First-principles data

Q: What does HSE06 on r²SCAN geometries give for O on Sb's site at the Sb core of the 30° Shockley partial in GaSb [F-43m] (Burgers vector 1/6⟨112⟩, line along ⟨110⟩, glide plane (111), core structure: glide set, with its core atoms paired along the line, one defect per 17.3 Å of line) (remark: the same calculation in r2SCAN missed its lab check in Si; includes the potential of a charged line, which depends on the cell; an electronic state is unsure)?
A: The binding energy to the dislocation in charge state -1 (positive = attractive) is 1.49 eV.

Q: What does r²SCAN on HSE06 geometries give for a Zn-on-Al substitution in wurtzite aluminum nitride [P6$_{3}$mc] (charge 0, spin 1/2, about C3v symmetry, nucleus: N with 3 Al at 1.90 Å and 1 Zn at 2.23 Å, with the most spin)?
A: The e²Qq/h (¹⁴N) is 4.75 MHz and the net spin within the atom's Voronoi cell is 0.540 electrons.

Q: What does LAK on r²SCAN geometries give for an O atom (neighbours Ga at 1.85 Å (which has 2 O), Zn at 2.00 Å (4 O), In at 2.20 Å (6 O), In at 2.36 Å (6 O); 3.06 Å from the defect) at an O vacancy holding one H (charge 0; as H on metal; the missing O was bonded to 2 In and 1 Ga; nearest metals Ga at 1.7 Å, In at 2.0 Å, In at 2.4 Å, Ga at 3.3 Å and Zn at 3.4 Å) in amorphous InGaZnO4 (cooled at 3 K/ps) (remark: a learned potential made the glass; it may ionize in a larger cell; this form is never the stable one in HSE06)?
A: The site-projected s spin magnetisation (PAW sphere) is 0.005 electrons and the p-orbital spin population in the atom's PAW sphere is 0.049 electrons.

Task: estimate the r²SCAN on r²SCAN+rVV10 geometries result for an N atom (bonded to 2 C and Si, and to Hf of the surface) of intact adsorbed SiH3(NMe2) on am-HfO$_{2}$ with a surface OH concentration of 6.7 per nm² (coverage 0.84 per nm²) (remark: one small patch, and a learned potential made the glass).
Answer: ground-state Bader charge of N -1.51 e, Bader charge on core-ionised N, counting the hole's positive charge -1.32 e and screening electrons gained by the adsorbate with the core hole (Bader count, which overstates charge transfer) 0.15

Task: estimate the RPBE result for diffusion of the pair of substitutional Cl and a vacancy on Ni sites in bulk NiAl (remark: the same calculation in r2SCAN missed its lab check).
Answer: diffusion barrier 2.58 eV

Task: estimate the ωB97M-V//ωB97X-D3(BJ) result for gaseous La(NMe2)2 (name: bis(dimethylamido)lanthanum) (remark: not checked against measurements).
Answer: adiabatic EA 0.60 eV

Q: What does r²SCAN give for Pt on Ge's site in diamond-cubic Ge [Fd-3m] (in its lowest form at each charge) (remark: the spin is unsure)?
A: The P$_{min}$ (q = -1, E$_{F}$ at VBM), lowest principal value of the elastic dipole tensor P$_{ij}$ (P > 0 for expansion) is -5.9 eV, the intermediate principal value of the elastic dipole tensor (positive = expansive) for charge state -1, Fermi level at the VBM is -1.1 eV and the largest elastic dipole eigenvalue at charge -1, Fermi energy at the valence-band maximum (positive if the lattice expands) is 7.3 eV.

Q: What does HSE06 give for a B-on-Te substitution in Cd1 Mg3 Te4 [P$\bar{4}$3m] (an ordered alloy)?
A: The ZPL (e⁻ capture at q = 0) is 1.42 eV, the Franck–Condon shift for electron capture at charge 0 is 0.41 eV, the average phonon energy for electron capture in charge state 0 is 27 meV, the lower limit of the Huang-Rhys parameter for electron capture at q = 0 is 15.1, the classical activation energy for non-radiative electron capture by a centre of charge 0 is 0.64 eV and the luminescence peak if a centre of charge 0 captures an electron radiatively is 1.02 eV.

Q: What does rev-vdW-DF2 give for Al(N(CH3)2)2(Me-amd) adsorbed on Al/Rh-terminated RhAl(110) (Me-amd: N,N'-dimethylacetamidinate) (remark: this method missed its lab check on binding energies)?
A: The adsorption free energy in the harmonic approximation at 300 °C and 10 Pa is -0.29 eV and the adsorption free energy in the harmonic approximation at 400 °C and 10 Pa is 0.09 eV.

Q: What does RPBE//r²SCAN+rVV10 give for the etch step *InCl2 + Cl2(g) → *InCl2-Cl + Cl (on 1 As and 1 In), where Cl is shared with In (Cl2 splitting its Cl-Cl bond; once the site has reacted with 2 Cl2) on bare In0.5Ga0.5As(110) (1.46 nm² cell) (remark: not checked against measurements; the alloy is an ordered stand-in)?
A: The ΔE of the same dissociation (separated reactants → most stable product found, not necessarily bonded as written) is -1.83 eV.

Task: estimate the r²SCAN result for the arsenic vacancy with 2 added hydrogen atoms near the interface of Al$_{2}$O$_{3}$ on As-terminated GaAs(001) (0.7 Å into the GaAs from interface 1, the upper As-terminated (001) face of GaAs against Al2O3) (remark: one site in one model; the same calculation in HSE06 missed its lab check).
Answer: (+1/-1) charge transition level above the VBM of GaAs 0.22 eV

Q: What does PBEsol give for the band of the Si-O stretch of OH bonded to Si (mixed with the motion of the slab's own bonds; bend of OH bonded to Si; 7 modes per cell) at the reacting site after the step Sn-O-H* + HfCl4 → Sn-O-HfCl3* + HCl (earlier: SnCl4 binds at O-H and loses Cl as HCl, then H2O replaces the grafted group's Cl with OH, releasing HCl (three times)) on Q³ α-cristobalite SiO$_{2}$(101) surface (4.9 SiOH nm⁻²) (1.6 nm² cell) (remark: not checked against measurements; the product may have lower forms)?
A: The IR intensity per cell with the field normal to the surface is 210 km/mol.

Task: estimate the harmonic transition-state theory on optB88-vdW//rev-vdW-DF2 result for the reaction Pt(CH3)3(Cp)* → Pt(CH3)3* + (Cp)* on Si-terminated PtSi(011) (axes b < a < c) precovered with 3.8 CH3 per nm² (1.58 nm² cell) (remark: the same calculation in rev-vdW-DF2 missed its lab check on clean surfaces' barriers; the barrier may be too high, as the path starts above the reactants' lowest state; the saddle has no imaginary mode on a rigid slab; may be too fast, as any rise to the separated fragments isn't counted; further bonds break past the saddle).
Answer: log10 of the rate constant of the forward reaction in s⁻¹ at 200 °C 1.2, log10 of the rate constant of the forward reaction in s⁻¹ at 300 °C 3.2, log10 of the rate constant of the forward reaction in s⁻¹ at 400 °C 4.7 and decadic logarithm of the reactive sticking coefficient at 300 °C in the absence of blocking by the layer -1.4

Q: What does BEEF-vdW on rescaled rev-vdW-DF2 geometries give for one tin atom incorporated on the silicon sublattice of ScSi at 2.1 Å below the scandium-terminated (010) face (axes c < a < b) (remark: the same calculation in rev-vdW-DF2 missed its lab check on pure metals)?
A: The substitutional defect formation energy with chemical potentials from solid α-Sn and solid Si is 1.10 eV.

Task: estimate the harmonic transition-state theory on r²SCAN+rVV10//rev-vdW-DF2 result for the reaction RuCl₂(CO)₃* + Al* → RuCl(CO)₃* + AlCl* on Al-terminated RuAl(100) precovered with 14.9 Al per nm² (1.61 nm² cell) (remark: the same calculation in rev-vdW-DF2 missed its lab check on clean surfaces' barriers; the surface itself rearranges; it may split as it lands; the layer is metastable; no saddle was found on the path; may be too fast, as any rise to the separated fragments isn't counted).
Answer: base-10 logarithm of the per-site forward rate constant in s⁻¹ at 200 °C and unit coverages 9.1, base-10 logarithm of the per-site forward rate constant in s⁻¹ at 300 °C and unit coverages 9.9 and base-10 logarithm of the per-site forward rate constant in s⁻¹ at 400 °C and unit coverages 10.4

Task: estimate the r²SCAN+rVV10 result for a shorted MIM capacitor with a wurtzite AlN(0001) dielectric and Pt(111) electrodes (8 cation planes thick, fcc Pt strained to fit the film, single domain, with 1/3 O added for each outermost cation at its top interface, polarized away from the top interface) (remark: not checked against measurements; an electrode reconstructed; an interface reacted).
Answer: out-of-plane polarization ratio P$_{mid}$-film/P$_{bulk}$ 100 %

Q: What does binary-encounter-Bethe (BEB) theory on G0W0 levels//ωB97X-D3(BJ) give for gaseous CHCl3 (name: trichloromethane) (remark: not checked against measurements)?
A: The electron-impact TICS at 100 eV is 11.8 Å², the electron-impact TICS at 200 eV is 9.13 Å², the electron-impact TICS at 500 eV is 5.24 Å² and the electron-impact TICS at 1000 eV is 3.14 Å².

Q: What does r²SCAN-D4//ωB97X-D3(BJ) give for ion-pair production in the gas phase (e + Cr(CO)$_{4}$(NH$_{3}$) → CO⁺ + Cr(CO)$_{3}$(NH$_{3}$)⁻ + e) (remark: not checked against measurements; the double hybrid and the other functionals disagree)?
A: The thermochemical threshold E$_{th}$(0 K) is 14.70 eV.

Q: What does r²SCAN+rVV10 give for polar orthorhombic (Pca21) Hf0.5Zr0.5O2 with Ti on 12.5% of the cation sites ((111) film at 0% biaxial strain, one quasi-random Hf14Zr14Ti4O64 cell, lowest unconstrained path found for polarization reversal in 32 formula units)?
A: The average volume per cation in the transition-state structure is 33.34 Å^3 and the theoretical bandgap energy (at the transition state) is 3.7 eV.

Q: What does rev-vdW-DF2 give for an ordered monolayer of the phosphonic acid C10H6F17O3P (R-PO(OH)2 → RPO3* + H2, R = 1H,1H,2H,2H-perfluorodecyl) on Ta(110) (clean surface) (3.72 molecules per nm², 2 per cell)?
A: The number of gauche defects in the chains is 2 per cell, the average number of bonds formed with the substrate is 5 per molecule and the average length of the bonds between the molecule's oxygen and surface tantalum is 2.25 angstrom.

Task: estimate the PBE0-D3(BJ)//ωB97X-D3(BJ) result for the product complex of the gas-phase ligand exchange Zr(N(CH3)2)4 + Al(CH3)3 → Zr(N(CH3)2)3(CH3) + Al(N(CH3)2)(CH3)2 (singlet) (remark: not checked against measurements).
Answer: H$_{rel}$ (298 K, separated reactants as zero) -146.5 kJ/mol

Q: What does r²SCAN+rVV10//rev-vdW-DF2 give for the reaction Rh(CH2CHCHCH2)(Cp)* → Rh(CH2CHCCH2)(Cp)* + H* on Rh(111) precovered with 12.7 H per nm² (1.57 nm² cell) (remark: the same calculation in rev-vdW-DF2 missed its lab check on clean surfaces' barriers; the barrier may be too high, as the path starts above the reactants' lowest state; the slab's lower magnetic state isn't used; it binds differently on the clean surface)?
A: The transition-state energy relative to that on the clean surface, both referenced to the gas phase is 2.02 eV.

Q: What does ωB97M-V//ωB97X-D3(BJ) give for the gas-phase dissociation Hf(NMe2)3(OSiH3)⁻ → Hf(NMe2)2(OSiH3) + NMe2⁻ (remark: not checked against measurements; the ion is at best metastable)?
A: The 0 K dissociation energy is 3.10 eV.

Q: What does HSE06 give for a Ge vacancy near the SiO$_{2}$/Si$_{0.5}$Ge$_{0.5}$(001) interface (Si$_{0.5}$Ge$_{0.5}$ strained to Si) (6.2 Å into the Si0.5Ge0.5 from interface 2, at a site bonded to 2 Ge + 2 Si) (remark: one site in one model)?
A: The net spin magnetic moment in charge state -3 is 1 μB, the min. Si-Ge distance across vacancy (charge state -3) is 2.97 angstrom and the maximum Hirshfeld spin moment on a single atom (Si), charge state -3 is 0.24 μB.